Calculated properties

* monoclinic HfO2 (space group P21/c), N on O's site next to Sn on Hf's site, charge +4, at a 3-fold site of O, C1 symmetry, local vibrational mode: the 2nd highest of 2, an asymmetric O-N-O stretch: r2SCAN meta-GGA fractional contribution of the defect's nitrogen atom to the kinetic energy of the mode 0.57, mode kinetic energy fraction on O at 1.38 Å from the defect's N 0.26, mode kinetic energy fraction on O at 1.35 Å from the defect's N 0.12
* diamond cubic Si, gallium-carbon pair (Ga_Si–C_i), charge -1, Cs symmetry, local vibrational mode: the highest of 3: r2SCAN meta-GGA fractional contribution of the defect's carbon atom to the kinetic energy of the mode 0.83, fractional contribution to the mode kinetic energy from a Si neighbour 1.78 Å away from the C of the defect 0.07, fractional contribution to the mode kinetic energy from a Si neighbour 1.75 Å away from the C of the defect 0.07, fractional contribution to the mode kinetic energy from a Si neighbour 1.81 Å away from the C of the defect 0.03, displacement angle θ relative to ⟨111⟩ (defect C) 7 degrees
* beta-Si3N4 (space group P63/m), P on Si's site next to interstitial O, charge -1, Cs symmetry, local vibrational mode: the 2nd highest of 2 found about its light atoms, mostly of atoms other than the defect's P and O, in a phonon gap: r2SCAN meta-GGA fractional contribution to the mode's kinetic energy from the larger contributor of 2 nitrogen atoms 1.69 Å from the defect's phosphorus 0.30, fraction of the mode's kinetic energy on an N atom 1.69 Å from the defect's P (smaller fraction of 2 such atoms) 0.25, mode kinetic energy fraction on N at 1.67 Å from the defect's P 0.10, fractional contribution of the defect's phosphorus atom to the kinetic energy of the mode 0.06
* alpha-quartz SiO2, boron-hydrogen pair (B_Si–H_i), charge 0, C1 symmetry, local vibrational mode: the 2nd highest of 7: r2SCAN meta-GGA fractional contribution of the defect's boron atom to the kinetic energy of the mode 0.54, fractional contribution to the mode's kinetic energy from the larger contributor of 2 oxygen atoms 1.37 Å from the defect's boron 0.24, fraction of the mode's kinetic energy on an O atom 1.37 Å from the defect's B (smaller fraction of 2 such atoms) 0.10, angle between the c axis and the displacement of the defect B atom 55 degrees
* α-Al2O3 (space group R-3c), C on O's site next to Ga on Al's site, charge -2, C1 symmetry, local vibrational mode: the highest of 2: r2SCAN meta-GGA (remark: the structure may be metastable in r2SCAN) fractional contribution of the defect's carbon atom to the kinetic energy of the mode 0.83, mode kinetic energy fraction on Al at 1.88 Å from the defect's C 0.07, angle between the c axis and the displacement of the defect C atom 50 degrees
* wurtzite GaN, scandium-hydrogen pair (Sc_Ga–H_i), charge -1, Cs symmetry, local vibrational mode: the highest of 4, mainly a stretch of Sc-H: r2SCAN meta-GGA fractional contribution of the defect's hydrogen atom to the kinetic energy of the mode 0.98, angle between the c axis and the displacement of the defect H atom 76 degrees
* 4H-SiC, phosphorus-carbon pair (P_Si–C_i), 4H polytype, charge +1, Cs symmetry, local vibrational mode: the 4th highest of 4, in a phonon gap: r2SCAN meta-GGA (remark: the ground state's spin is unsure) fractional contribution of the defect's carbon atom to the kinetic energy of the mode 0.17, squared amplitude of the mode's normalized mass-weighted eigenvector on one C atom 1.36 Å from the defect's C 0.17, fraction of the mode's kinetic energy on a Si atom 1.79 Å from the defect's C atom (larger fraction of 2 such atoms) 0.09, lower of the kinetic energy distribution (KED) fractions for the 2 silicon atoms 1.79 Å from the defect's carbon 0.09, mode KE fraction on one nearby Si 0.09, fractional contribution of the defect's phosphorus atom to the kinetic energy of the mode 0.09